Task: estimate the r2SCAN+D3(BJ) result for a (10-10) film of ScCuSi (about 11 Å thick (on the ordered crystal's own axes), with Mg for the outermost Sc).
Answer: theoretical bandgap energy 0.00 eV

Task: estimate the GGA-PBEsol result for the (100) surface of ordered PbTe$_{0.25}$S$_{0.25}$Se$_{0.5}$ [I4/mmm] (15.4-Å-thick slab).
Answer: theoretical bandgap energy 0.30 eV